We ran HSE06 on r2SCAN geometries on ZnO (space group P63mc) doped with 1.2×10²¹ cm⁻³ Re (2.78% of the Zn sublattice) (periodic neutral doping, host r2SCAN lattice, site symmetry 1, without spin-orbit coupling) (remark: not checked against measurements; another form is close in energy, and other methods may prefer it) and found that its calculated average energy of the lowest majority-spin Re d gap state above the VB edge is 0.48 eV, its calculated bottom of the lowest majority-spin Re d level in the gap (above the valence band edge) is 0.46 eV, its calculated upper edge of the lowest majority-spin Re d gap state, relative to the VBM is 0.51 eV, its filling of the lowest in-gap Re d level (majority spin) is 100 % and its share on Re of the lowest majority-spin Re d level in the gap is 66 %.